CuSc2O (R3m) by r²SCAN+rVV10 => atomic volume 14 A^3/atom
HgZn4Te3S2 (P1) by Stillinger-Weber (force field) => G_VRH 27.49 GPa, Young's modulus (Voigt–Reuss–Hill average) 73.28 GPa, Γ-point frequency of the computational cell's topmost phonon branch 425.5 cm-1, excess enthalpy over a mechanical mixture of I-4 HgZn4S5 and I-4 HgZn4Te5 24.46 meV atom⁻¹, ν_VRH 0.333, polycrystalline P-wave velocity 4.330 km/s
Ge3C (R-3m) by GFN1-xTB (tight binding) (remark: without LO-TO splitting) => ω_max(Γ) 922 cm-1
Rb2CaThO4 (P2/m), +2.4% biaxial strain in the (010) plane by HSE => calculated smallest valence-to-conduction band gap at the same k-point 4.544 eV
LiCd2GaTe4 (I-42m), at 6 GPa by DD-RSH-CAM => calculated smallest valence-to-conduction band gap at the same k-point 2.799 eV
Au2HgGeS2Te2 (C2) by r²SCAN => enthalpy of formation -0.1 eV atom⁻¹
Sr3Bi2Se6 (R-3m) by rVV10 => calculated bandgap 0.6 eV
Li3TaSSe3 (R3m) by r²SCAN => lowest q = 0 optical phonon frequency ν_opt (minus sign if imaginary) 56.27 cm-1, average lattice thermal conductivity at room temperature 1.976 W/mK, phonon thermal conductivity perpendicular to the c-axis at room temperature 1.806 W/mK, lattice thermal conductivity κ_L along c at room temperature 2.315 W/mK, mean phonon thermal conductivity κ_ph at room temperature, excluding phonon-isotope scattering 1.988 W/mK
MgNaAgSnS4 (I-4) by r²SCAN => m_e* 0.26 m₀
SiH3I (Cmc2_1), at 4 GPa by r²SCAN+D3(BJ) => lowest q = 0 optical phonon frequency ν_opt (minus sign if imaginary) 12.47 cm-1
CoNi2Ag (R-3m) by PET-OMat-S (machine-learned potential) => C44 47.26 GPa, ν_VRH 0.327, polycrystalline P-wave velocity 5.079 km/s, polycrystalline shear wave velocity 2.573 km/s, Debye temperature from elastic constants 369.0 K
Hf3P4 (I-43d) by GGA-PBEsol => K_0 148 GPa
Cd3HgSb4P4 (R3m) by HISS => atomic volume 23 A^3/atom
LuCuSe2 (Pnma) by r²SCAN => mass density 7.348 g/cc, avg. NN distance r_NN 2.499 Å, length of lattice vector a 13.70 Å, b-axis length 4.036 Å, unit-cell edge length c 6.482 Å, average Lu-site bond length (9 nearest neighbors) 3.001 Å [experiment: LuCuSe2 (trigonal, P-3): density = 7.35 g/cm³ (X-ray)]
CdZn4S5 (R3m), +3.6% shear strain between [0001] and [11-20] by Stillinger-Weber (force field) => strain-induced change in total energy 2.132 meV atom⁻¹, shear component of the stress tensor 0.932 GPa
MgHfPtZn (F-43m) by r²SCAN => lowest q = 0 optical phonon frequency ν_opt (minus sign if imaginary) 94.56 cm-1, electron-phonon coupling constant λ 0.588, mean free path l_e of conduction electrons at room temperature 4.489 nm
AgNi2AlO4 (I-42m) by GGA-PBEsol => lowest q = 0 optical phonon frequency ν_opt (minus sign if imaginary) 55.55 cm-1
CsIn5Bi2 (P3m1) by HSE03 => atomic volume 37 A^3/atom
Mg5S2Te3 (I-4m2), +5.4% shear strain between [110] and [001] by BLYP => strain-induced change in total energy 6.081 meV atom⁻¹, shear component of the stress tensor 1.186 GPa
Mg2Si2P2SbAs (P1) by r²SCAN => calculated bandgap 1.3 eV
MgIn2GeN4 (I-42m), -1.5% biaxial strain in the (100) plane by r²SCAN (remark: without LO-TO splitting) => ω_max(Γ) 705 cm-1
YAgTiS4 (Imma) by HSE => calculated smallest valence-to-conduction band gap at the same k-point 0.780 eV
InAl2N3 (Imm2), +1.2% biaxial strain in the (001) plane by r²SCAN => first-shell Al bond distance (max.) 1.923 Å, ε_⊥ (normal to the (001) plane) -1.382 %
CdPb3Sn2S6 (Pm), at 1.5 GPa by GGA-PBEsol (remark: without LO-TO splitting) => ω_max(Γ) 251 cm-1